Calculated properties

arsenic triselenide (As2Se3), freestanding sheet, +1.2% uniaxial strain along a shortest lattice vector
functional: PBEsol
calculated Eg (direct): 0.795 eV

RuNiAl2 (space group No. 123), +1% biaxial strain in the (001) plane
functional: PBE
calculated energy gap: 0.0 eV

Ge3TiO8 (space group No. 12)
functional: PBEsol
remark: without LO-TO splitting
highest phonon wavenumber at q = 0 (without LO–TO splitting): 805 cm^-1

In2SeS, freestanding sheet
functional: LDA
lowest Γ-point phonon frequency excluding acoustic modes (imaginary reported as negative): 39.08 cm^-1